Relaxed structures from a DFT study of an O vacancy near the interface of orthorhombic HfO2(100) on amorphous SiO2

They can include metastable forms and reference structures, such as a clean host or a free molecule. Learned potentials proposed many of the starting structures, and made any amorphous part.

A reaction's end (H2Hf50O173Si37, charge +2), relaxed in r2SCAN:
262
Lattice="11.2608 0 0 0.0512 11.2991 0 0 0 25.829" pbc="T T T"
O 11.144 10.238 0.033
O 6.693 1.077 0.143
O 2.846 6.02 0.16
O 4.92 7.654 0.202
O 9.258 1.902 0.307
O 0.317 6.756 0.315
O 7.223 8.844 0.262
O 4.836 4.129 0.434
O 2.435 10.918 0.386
Hf 2.405 1.841 0.929
Hf 9.066 4.105 0.935
Hf 1.07 4.947 0.922
Hf 3.531 9.281 1.042
Hf 11.239 8.575 1.161
Hf 6.796 10.685 1.24
Hf 5.875 2.781 1.347
Hf 4.605 5.882 1.254
Hf 10.421 0.611 1.429
Hf 8.186 7.377 1.381
O 4.218 1.584 1.787
O 10.858 3.68 1.842
O 8.75 10.698 1.751
O 6.542 6.173 1.864
O 1.839 8.417 1.88
O 7.674 3.312 2.417
O 2.02 3.393 2.434
O 5.31 10.056 2.39
O 0.944 1.088 2.463
O 9.886 7.896 2.534
O 8.856 5.58 2.564
O 4.148 7.882 2.621
O 6.469 1.006 2.725
O 3.245 5.566 2.664
O 10.995 10.184 2.675
O 0.727 6.097 2.942
O 7.476 8.621 2.991
O 3.009 10.668 3.048
O 9.77 1.607 3.13
O 5.299 3.948 3.059
Hf 4.586 0.508 3.584
Hf 0.268 2.831 3.595
Hf 7.027 5.085 3.614
Hf 2.412 7.295 3.577
Hf 9.234 9.654 3.684
Hf 5.621 8.562 3.927
Hf 7.921 1.801 3.999
Hf 3.42 4.046 3.992
Hf 10.265 6.273 3.981
Hf 1.252 10.835 3.971
O 3.472 1.945 4.477
O 10.299 4.207 4.518
O 5.797 6.493 4.467
O 1.238 8.736 4.494
O 8.069 11.043 4.532
O 9.531 8.067 5.024
O 5.042 10.316 5.014
O 0.501 1.287 5.054
O 7.277 3.549 5.051
O 2.734 5.801 5.107
O 1.667 3.531 5.216
O 8.426 5.8 5.18
O 3.916 8.054 5.22
O 6.153 1.287 5.31
O 10.667 10.333 5.274
O 4.652 4.241 5.723
O 0.153 6.492 5.727
O 6.911 8.787 5.676
O 2.427 11.036 5.745
O 9.12 2.001 5.78
Hf 9.078 4.061 6.243
Hf 4.562 6.322 6.216
Hf 0.081 8.584 6.232
Hf 6.835 10.841 6.242
Hf 2.29 1.788 6.261
Hf 8.084 7.395 6.531
Hf 10.327 0.62 6.61
Hf 5.841 2.867 6.617
Hf 1.361 5.108 6.62
Hf 3.629 9.636 6.573
O 6.394 6.204 7.093
O 1.919 8.483 7.106
O 4.117 1.723 7.18
O 10.895 3.952 7.177
O 8.641 10.775 7.182
O 9.856 7.924 7.598
O 5.387 10.203 7.636
O 0.834 1.131 7.662
O 7.613 3.421 7.701
O 3.163 5.626 7.675
O 8.74 5.65 7.784
O 4.282 7.938 7.816
O 1.992 3.371 7.912
O 11.005 10.166 7.86
O 6.521 1.136 7.951
O 0.78 6.236 8.341
O 7.504 8.526 8.315
O 5.258 3.933 8.413
O 3.049 10.761 8.385
O 9.741 1.732 8.459
Hf 2.531 7.395 8.812
Hf 9.201 9.665 8.84
Hf 4.731 0.613 8.887
Hf 0.18 2.868 8.925
Hf 6.918 5.211 8.858
Hf 10.159 6.347 9.086
Hf 5.681 8.671 9.24
Hf 1.211 10.819 9.187
Hf 7.876 1.969 9.291
Hf 3.435 4.066 9.268
O 1.271 8.743 9.632
O 5.665 6.576 9.659
O 10.248 4.307 9.796
O 3.547 1.952 9.934
O 8.339 11.249 9.988
O 2.732 5.826 10.229
O 9.591 8.081 10.154
O 5.123 10.425 10.236
O 0.56 1.243 10.262
O 7.273 3.723 10.385
O 8.365 5.972 10.357
O 3.87 8.168 10.516
O 10.718 10.27 10.469
O 6.17 1.451 10.591
O 1.631 3.53 10.579
O 6.997 8.953 10.899
O 4.628 4.286 11.035
O 11.253 6.469 10.98
O 2.309 10.871 11.124
O 9.076 2.233 11.179
Hf 0.175 8.463 11.306
Hf 2.294 1.613 11.418
Hf 4.471 6.388 11.41
Hf 9.733 0.411 11.527
Hf 8.996 4.322 11.467
Hf 6.632 10.94 11.648
Hf 1.295 5.226 11.794
Hf 8.216 7.599 11.78
Hf 5.92 3.079 12.086
O 6.392 6.39 12.122
O 1.802 8.236 12.31
Hf 3.364 9.469 12.264
O 10.837 3.939 12.431
H 0.369 1.603 12.615
O 8.369 10.989 12.578
O 9.868 8.589 12.724
O 3.019 5.827 12.797
O 3.479 1.103 12.95
O 8.834 5.896 12.96
O 6.087 1.297 13.106
O 4.623 7.759 13.134
O 5.132 10.403 13.06
O 1.934 3.297 13.215
O 7.502 3.882 13.161
Si 0.335 2.909 13.371
O 10.802 10.883 13.371
Si 6.115 7.259 13.538
O 7.299 8.312 13.481
O 4.585 3.482 13.581
O 0.789 5.811 13.707
Si 4.78 0.568 13.776
H 0.232 11.242 13.955
Si 7.859 5.213 14.114
Si 10.209 9.44 14.065
O 2.671 9.917 14.115
Si 2.256 6.128 14.274
Si 3.207 3.536 14.378
O 6.522 6.059 14.587
O 0.282 8.837 14.708
O 10.999 2.546 14.762
O 2.876 4.911 15.145
O 2.487 7.464 15.113
Si 1.862 8.955 15.118
O 9.08 9.611 15.179
O 4.754 0.705 15.395
O 2.852 2.365 15.438
O 8.73 4.989 15.444
O 0.375 0.273 15.935
Si 11.011 1.745 16.177
Si 4.082 1.854 16.368
O 9.511 7.353 16.414
O 5.011 3.192 16.521
O 9.462 1.561 16.558
Si 9.402 5.769 16.716
Si 9.161 8.92 16.665
O 1.792 9.505 16.653
O 10.799 5.015 17.035
Si 0.576 10.446 17.147
O 0.558 2.637 17.238
O 7.465 3.102 17.258
O 10.427 9.657 17.38
O 7.751 9.106 17.458
Si 6.012 3.606 17.732
Si 8.641 2.172 17.817
O 3.649 1.404 17.862
Si 11.059 3.799 18.092
O 8.607 5.58 18.087
O 6.076 5.174 18.15
O 0.856 0.007 18.469
O 7.994 0.951 18.633
O 9.703 3.08 18.65
Si 7.041 8.887 18.931
O 5.553 2.745 19.016
Si 7.325 5.802 19.018
O 5.426 9.02 19.168
Si 4.245 1.851 19.332
O 0.698 4.277 19.312
O 7.311 7.365 19.353
O 1.236 6.87 19.649
Si 8.399 0.1 19.945
O 7.746 9.951 19.921
Si 0.318 10.93 19.94
O 0.519 9.347 20.026
O 10.031 11.26 19.985
O 4.713 0.537 20.119
Si 1.159 5.407 20.344
O 3.285 2.665 20.369
O 7.481 5.018 20.415
O 3.04 8.703 20.379
Si 1.507 8.204 20.535
Si 4.643 8.755 20.588
O 2.634 5.109 20.902
O 0.98 0.452 21.111
O 7.985 0.943 21.229
O 5.084 4.357 21.172
O 5.148 7.4 21.32
Si 3.571 3.914 21.403
O 0.17 5.477 21.63
Si 4.681 0.163 21.701
Si 6.579 4.608 21.691
O 5.028 9.887 21.686
O 1.03 7.912 22.06
O 3.256 0.446 22.347
O 7.196 3.26 22.303
Si 7.23 1.663 22.422
Si 1.685 0.67 22.532
O 5.75 1.032 22.542
O 6.486 5.767 22.822
Si 0.423 6.587 22.79
Si 5.442 7.006 22.865
O 3.385 3.68 23.004
O 1.393 2.146 23.131
O 4.066 6.675 23.636
O 10.324 6.734 23.643
O 1.226 10.891 23.644
O 6.154 8.216 23.707
O 8.094 1.379 23.77
O 1.583 6.189 23.833
Si 2.522 2.852 24.097
Si 2.79 6.942 24.624
O 3.32 1.741 24.943
O 2.617 8.472 25.131
Si 10.123 6.422 25.23
Si 5.857 8.684 25.202
Si 1.134 11.073 25.226
Si 7.896 1.913 25.251
O 1.875 3.575 25.465
O 10.621 4.767 25.491
O 7.401 3.414 25.611
O 5.184 10.106 25.598
O 0.582 1.242 25.762
O 8.582 5.879 25.793
O 9.627 7.975 25.817

A reaction's end (H2Hf50O173Si37, charge +2), relaxed in r2SCAN:
262
Lattice="11.2608 0 0 0.0512 11.2991 0 0 0 25.829" pbc="T T T"
O 11.139 10.238 0.024
O 6.691 1.082 0.117
O 2.837 6.025 0.139
O 4.909 7.665 0.207
O 9.257 1.899 0.285
O 0.312 6.759 0.298
O 7.217 8.849 0.267
O 4.841 4.142 0.405
O 2.428 10.925 0.375
Hf 2.398 1.842 0.919
Hf 9.061 4.104 0.916
Hf 1.067 4.95 0.907
Hf 3.527 9.297 1.05
Hf 4.597 5.885 1.24
Hf 11.234 8.576 1.152
Hf 6.793 10.698 1.226
Hf 5.871 2.787 1.318
Hf 10.417 0.611 1.413
Hf 8.182 7.38 1.376
O 8.745 10.699 1.738
O 4.216 1.593 1.77
O 10.853 3.686 1.823
O 6.532 6.183 1.853
O 1.833 8.423 1.873
O 0.939 1.091 2.443
O 7.664 3.319 2.39
O 2.014 3.397 2.418
O 5.314 10.059 2.382
O 9.883 7.9 2.525
O 3.229 5.571 2.641
O 8.847 5.584 2.558
O 4.139 7.891 2.629
O 6.466 1.015 2.7
O 10.989 10.188 2.665
O 0.717 6.105 2.932
O 5.291 3.963 3.032
O 7.476 8.613 2.994
O 3.01 10.673 3.022
O 9.763 1.617 3.107
Hf 4.59 0.515 3.568
Hf 0.261 2.838 3.578
Hf 7.019 5.092 3.6
Hf 2.4 7.298 3.571
Hf 9.225 9.658 3.675
Hf 5.62 8.563 3.925
Hf 7.918 1.807 3.976
Hf 3.417 4.055 3.975
Hf 10.257 6.279 3.975
Hf 1.253 10.836 3.954
O 3.47 1.954 4.453
O 10.291 4.215 4.501
O 5.795 6.494 4.464
O 1.241 8.743 4.492
O 8.059 11.053 4.511
O 0.497 1.287 5.02
O 7.271 3.553 5.028
O 9.525 8.074 5.019
O 5.036 10.32 5
O 2.732 5.806 5.088
O 1.659 3.541 5.196
O 8.418 5.808 5.186
O 3.92 8.056 5.235
O 6.135 1.295 5.279
O 10.668 10.333 5.258
O 4.649 4.247 5.711
O 0.154 6.505 5.719
O 6.905 8.794 5.676
O 2.437 11.043 5.724
O 9.114 2.011 5.752
Hf 2.291 1.796 6.232
Hf 9.066 4.068 6.231
Hf 4.559 6.32 6.216
Hf 0.066 8.593 6.228
Hf 6.819 10.854 6.234
Hf 8.077 7.409 6.534
Hf 10.316 0.62 6.577
Hf 5.847 2.865 6.6
Hf 1.362 5.117 6.604
Hf 3.632 9.645 6.569
O 6.385 6.219 7.11
O 1.907 8.501 7.11
O 8.635 10.772 7.139
O 4.099 1.76 7.184
O 10.884 3.971 7.157
O 0.829 1.133 7.604
O 9.847 7.935 7.592
O 5.379 10.211 7.623
O 7.611 3.436 7.683
O 3.153 5.637 7.651
O 8.741 5.659 7.801
O 4.268 7.953 7.844
O 6.493 1.163 7.912
O 1.983 3.379 7.876
O 10.981 10.186 7.867
O 0.774 6.25 8.345
O 7.487 8.529 8.328
O 9.733 1.744 8.408
O 5.277 3.936 8.413
O 3.046 10.769 8.38
Hf 2.513 7.409 8.798
Hf 4.713 0.629 8.903
Hf 0.176 2.859 8.866
Hf 6.921 5.221 8.864
Hf 9.15 9.726 8.86
Hf 10.147 6.404 9.083
Hf 3.466 3.98 9.238
Hf 1.207 10.829 9.153
Hf 7.883 1.935 9.269
Hf 5.675 8.68 9.257
O 1.254 8.759 9.634
O 5.646 6.573 9.702
O 10.375 4.365 9.842
O 8.184 11.231 9.865
O 3.507 1.929 9.956
O 0.562 1.243 10.162
O 2.743 5.783 10.176
O 9.571 8.125 10.158
O 5.144 10.434 10.219
O 7.304 3.73 10.374
O 8.392 5.972 10.367
O 1.635 3.481 10.507
O 10.676 10.351 10.495
O 6.166 1.479 10.566
O 3.838 8.153 10.585
O 6.982 8.932 10.93
O 4.604 4.277 11.048
O 11.258 6.539 11.002
O 9.145 2.256 11.108
O 2.267 10.864 11.159
Hf 0.137 8.553 11.303
Hf 4.446 6.356 11.432
Hf 2.179 1.584 11.53
Hf 9.044 4.314 11.46
Hf 1.269 5.151 11.513
Hf 6.731 10.957 11.604
Hf 10.04 0.577 11.671
Hf 8.199 7.588 11.798
Hf 5.978 3.054 12.032
O 6.377 6.328 12.133
Hf 3.325 9.478 12.3
O 1.705 8.337 12.378
H 0.409 1.443 12.503
O 10.911 4.061 12.479
O 8.497 11.076 12.458
O 9.842 8.57 12.747
O 2.664 5.923 12.77
O 3.478 1.077 12.977
O 8.854 5.881 12.97
O 5.142 10.365 13.031
O 6.116 1.26 13.063
O 7.577 3.831 13.152
O 4.574 7.595 13.22
O 1.971 3.367 13.263
O 4.68 3.437 13.527
O 7.259 8.249 13.504
O 10.799 10.854 13.473
Si 6.103 7.164 13.568
Si 4.812 0.529 13.747
Si 0.445 3.807 13.861
Si 7.903 5.16 14.119
Si 10.167 9.416 14.092
H 0.217 11.226 14.069
O 2.694 9.845 14.201
Si 3.327 3.505 14.336
O 0.748 5.329 14.377
Si 2.262 6.027 14.389
O 6.556 5.969 14.607
O 11.082 2.647 14.721
O 0.223 8.8 14.766
O 3.216 4.941 15.079
O 2.332 7.393 15.179
Si 1.803 8.928 15.171
O 9.007 9.574 15.174
O 4.792 0.687 15.371
O 2.924 2.396 15.44
O 8.809 4.971 15.443
O 0.399 0.32 15.907
Si 11.074 1.819 16.12
Si 4.138 1.828 16.363
O 9.52 1.646 16.49
O 5.095 3.14 16.536
O 9.496 7.352 16.465
Si 9.414 5.764 16.75
Si 9.114 8.922 16.671
O 1.72 9.515 16.695
O 10.82 5.035 17.092
Si 0.513 10.499 17.139
O 0.627 2.687 17.201
O 7.524 3.078 17.326
O 10.356 9.722 17.359
O 7.703 9.099 17.459
Si 8.727 2.147 17.811
Si 6.058 3.557 17.774
O 3.674 1.385 17.852
Si 11.114 3.793 18.111
O 8.601 5.541 18.102
O 6.083 5.124 18.198
O 0.718 0.103 18.453
O 8.163 0.857 18.577
O 9.784 3.036 18.672
Si 7.022 8.871 18.938
O 5.593 2.674 19.041
Si 7.332 5.78 19.046
O 5.41 8.994 19.18
Si 4.254 1.818 19.335
O 0.761 4.251 19.331
O 7.315 7.349 19.347
O 1.266 6.849 19.639
O 0.612 9.354 19.894
O 7.722 9.938 19.927
Si 0.32 10.925 19.945
Si 8.423 0.062 19.959
O 4.674 0.491 20.126
O 10.031 11.145 20.187
O 3.308 2.662 20.363
Si 1.193 5.397 20.356
O 3.06 8.664 20.434
O 7.511 5.025 20.455
Si 1.516 8.196 20.508
Si 4.66 8.731 20.615
O 2.665 5.112 20.922
O 1.045 0.432 21.085
O 7.93 0.993 21.153
O 5.112 4.346 21.17
O 5.19 7.38 21.332
Si 3.599 3.905 21.403
O 0.184 5.478 21.624
Si 4.685 0.139 21.713
Si 6.595 4.605 21.719
O 5.053 9.867 21.706
O 0.945 7.951 22.01
O 7.206 3.26 22.338
O 3.273 0.415 22.387
Si 7.228 1.661 22.407
Si 1.702 0.658 22.528
O 5.751 1.029 22.535
Si 0.4 6.613 22.767
O 6.488 5.751 22.86
Si 5.456 6.999 22.884
O 3.409 3.671 23.003
O 1.411 2.141 23.112
O 4.067 6.689 23.638
O 10.304 6.735 23.628
O 1.209 10.888 23.632
O 8.104 1.35 23.744
O 6.167 8.21 23.72
O 1.579 6.247 23.798
Si 2.531 2.849 24.089
Si 2.785 6.965 24.616
O 3.324 1.742 24.941
O 2.615 8.492 25.13
Si 7.901 1.908 25.221
Si 10.116 6.425 25.218
Si 5.852 8.689 25.207
Si 1.127 11.073 25.215
O 1.872 3.578 25.448
O 10.617 4.771 25.473
O 7.408 3.411 25.576
O 5.18 10.114 25.591
O 0.576 1.244 25.744
O 8.577 5.88 25.786
O 9.621 7.977 25.807

A reaction's end (H2Hf50O173Si37, charge +2), relaxed in HSE06:
262
Lattice="11.2608 0 0 0.0512 11.2991 0 0 0 25.829" pbc="T T T"
O 11.155 10.225 0.043
O 2.852 6.01 0.148
O 6.708 1.071 0.154
O 4.929 7.651 0.205
O 9.266 1.899 0.301
O 0.325 6.752 0.31
O 7.232 8.841 0.261
O 4.856 4.133 0.436
O 2.439 10.915 0.385
Hf 2.401 1.829 0.93
Hf 9.072 4.1 0.936
Hf 1.076 4.946 0.927
Hf 3.537 9.277 1.045
Hf 11.243 8.561 1.168
Hf 6.801 10.675 1.249
Hf 5.88 2.779 1.348
Hf 4.608 5.879 1.253
Hf 10.421 0.6 1.427
Hf 8.187 7.369 1.381
O 4.217 1.594 1.792
O 8.753 10.7 1.758
O 10.861 3.695 1.851
O 6.54 6.178 1.874
O 1.844 8.424 1.887
O 7.672 3.313 2.419
O 2.015 3.385 2.436
O 5.306 10.057 2.395
O 0.936 1.086 2.463
O 9.88 7.895 2.537
O 8.85 5.58 2.567
O 4.149 7.878 2.622
O 6.467 1.005 2.727
O 3.235 5.562 2.654
O 10.992 10.18 2.677
O 0.725 6.113 2.939
O 7.475 8.636 2.979
O 3.008 10.68 3.047
O 9.772 1.613 3.122
O 5.3 3.958 3.054
Hf 4.584 0.506 3.582
Hf 0.264 2.825 3.594
Hf 7.026 5.081 3.615
Hf 2.411 7.29 3.576
Hf 9.233 9.649 3.684
Hf 5.623 8.559 3.928
Hf 7.924 1.797 4
Hf 3.421 4.043 3.988
Hf 10.263 6.269 3.982
Hf 1.251 10.83 3.972
O 3.484 1.951 4.483
O 10.309 4.213 4.525
O 5.807 6.498 4.474
O 1.25 8.74 4.5
O 8.08 11.048 4.537
O 9.538 8.063 5.025
O 5.048 10.315 5.013
O 0.508 1.283 5.054
O 7.286 3.546 5.051
O 2.743 5.797 5.103
O 1.673 3.528 5.215
O 8.433 5.797 5.182
O 3.926 8.052 5.222
O 6.166 1.286 5.313
O 10.675 10.329 5.275
O 4.661 4.246 5.715
O 0.164 6.498 5.72
O 6.924 8.792 5.665
O 2.437 11.041 5.738
O 9.132 2.006 5.773
Hf 9.08 4.058 6.244
Hf 4.565 6.317 6.215
Hf 0.083 8.578 6.23
Hf 6.838 10.836 6.239
Hf 2.292 1.784 6.257
Hf 8.085 7.392 6.531
Hf 10.327 0.616 6.609
Hf 5.841 2.865 6.617
Hf 1.362 5.105 6.617
Hf 3.629 9.634 6.57
O 6.397 6.213 7.097
O 1.92 8.494 7.11
O 4.119 1.736 7.182
O 10.898 3.964 7.183
O 8.643 10.783 7.186
O 9.855 7.926 7.598
O 5.384 10.206 7.629
O 0.831 1.135 7.66
O 7.611 3.424 7.7
O 3.16 5.631 7.671
O 8.737 5.653 7.783
O 4.277 7.943 7.817
O 1.99 3.377 7.911
O 11.002 10.171 7.862
O 6.515 1.143 7.952
O 0.782 6.244 8.332
O 7.506 8.536 8.305
O 5.261 3.944 8.406
O 3.049 10.772 8.376
O 9.743 1.742 8.451
Hf 2.529 7.395 8.809
Hf 9.201 9.662 8.836
Hf 4.727 0.612 8.879
Hf 0.181 2.865 8.921
Hf 6.918 5.21 8.856
Hf 10.163 6.34 9.086
Hf 5.683 8.671 9.236
Hf 1.213 10.816 9.188
Hf 7.878 1.965 9.289
Hf 3.438 4.062 9.266
O 1.275 8.748 9.634
O 5.674 6.583 9.661
O 10.257 4.31 9.799
O 3.558 1.956 9.938
O 8.351 11.254 9.984
O 2.741 5.824 10.225
O 9.596 8.078 10.152
O 5.138 10.429 10.222
O 0.57 1.244 10.259
O 7.283 3.722 10.382
O 8.374 5.969 10.356
O 3.877 8.17 10.516
O 10.722 10.272 10.471
O 6.183 1.454 10.593
O 1.644 3.529 10.579
O 7.006 8.961 10.888
O 4.64 4.293 11.027
O 11.265 6.469 10.97
O 2.318 10.873 11.122
O 9.084 2.234 11.172
Hf 0.171 8.462 11.301
Hf 2.297 1.611 11.416
Hf 4.475 6.39 11.404
Hf 9.726 0.409 11.525
Hf 9.001 4.319 11.466
Hf 6.624 10.942 11.647
Hf 1.301 5.224 11.791
Hf 8.212 7.599 11.773
Hf 5.923 3.08 12.08
O 6.395 6.398 12.119
O 1.793 8.238 12.308
Hf 3.354 9.461 12.273
O 10.844 3.938 12.428
H 0.379 1.605 12.619
O 8.358 11.004 12.572
O 9.866 8.597 12.717
O 3.019 5.834 12.792
O 3.467 1.109 12.957
O 8.832 5.898 12.955
O 6.074 1.3 13.1
O 4.626 7.759 13.129
O 5.118 10.414 13.051
O 1.937 3.304 13.219
O 7.502 3.89 13.155
Si 0.343 2.915 13.372
O 10.78 10.89 13.386
Si 6.116 7.265 13.531
O 7.295 8.317 13.469
O 4.583 3.483 13.569
O 0.797 5.802 13.702
Si 4.769 0.575 13.773
H 0.168 11.268 14.002
Si 7.856 5.222 14.107
Si 10.197 9.44 14.063
O 2.668 9.906 14.122
Si 2.257 6.13 14.269
Si 3.215 3.544 14.374
O 6.521 6.067 14.578
O 0.271 8.842 14.706
O 10.996 2.544 14.753
O 2.89 4.92 15.137
O 2.468 7.464 15.116
Si 1.848 8.955 15.121
O 9.066 9.596 15.175
O 4.749 0.707 15.391
O 2.862 2.378 15.438
O 8.718 5.003 15.442
O 0.356 0.281 15.934
Si 11.001 1.756 16.174
Si 4.084 1.855 16.366
O 9.497 7.353 16.431
O 9.454 1.579 16.55
O 5.019 3.184 16.522
Si 9.387 5.77 16.721
Si 9.146 8.918 16.664
O 1.77 9.514 16.651
O 10.782 5.019 17.041
Si 0.552 10.453 17.143
O 0.548 2.65 17.228
O 7.459 3.087 17.28
O 10.407 9.664 17.371
O 7.738 9.109 17.456
Si 6.007 3.597 17.74
Si 8.645 2.167 17.824
O 3.646 1.406 17.856
Si 11.051 3.803 18.091
O 8.591 5.57 18.088
O 6.067 5.164 18.154
O 0.81 0.026 18.463
O 8.033 0.933 18.64
O 9.704 3.076 18.652
Si 7.032 8.884 18.927
O 5.54 2.739 19.019
Si 7.313 5.797 19.019
O 5.419 9.014 19.17
Si 4.232 1.848 19.328
O 0.687 4.274 19.313
O 7.303 7.361 19.338
O 1.235 6.854 19.643
O 7.734 9.945 19.92
Si 0.317 10.916 19.941
Si 8.404 0.082 19.96
O 0.551 9.339 19.976
O 10.028 11.211 20.045
O 4.688 0.534 20.116
Si 1.155 5.398 20.345
O 3.277 2.664 20.364
O 7.463 5.024 20.419
O 3.044 8.667 20.386
Si 1.506 8.19 20.52
Si 4.642 8.746 20.59
O 2.629 5.098 20.894
O 0.99 0.424 21.113
O 7.98 0.938 21.23
O 5.074 4.344 21.196
O 5.163 7.405 21.329
Si 3.559 3.904 21.404
O 0.173 5.476 21.634
Si 4.67 0.162 21.697
Si 6.571 4.604 21.698
O 5.011 9.887 21.68
O 0.992 7.922 22.035
O 7.195 3.255 22.297
O 3.253 0.448 22.356
Si 7.225 1.659 22.419
Si 1.681 0.653 22.537
O 5.747 1.028 22.526
O 6.486 5.764 22.826
Si 0.417 6.596 22.784
Si 5.45 7.008 22.87
O 3.349 3.668 22.999
O 1.373 2.123 23.139
O 4.076 6.683 23.64
O 10.325 6.726 23.647
O 1.228 10.874 23.649
O 6.162 8.215 23.712
O 8.082 1.377 23.77
O 1.591 6.225 23.816
Si 2.5 2.838 24.099
Si 2.799 6.947 24.624
O 3.306 1.738 24.944
O 2.634 8.471 25.141
Si 10.13 6.415 25.235
Si 5.865 8.68 25.207
Si 1.138 11.062 25.229
Si 7.901 1.907 25.253
O 1.864 3.563 25.469
O 10.625 4.768 25.5
O 7.408 3.404 25.617
O 5.195 10.099 25.609
O 0.582 1.225 25.765
O 8.591 5.873 25.8
O 9.634 7.963 25.824
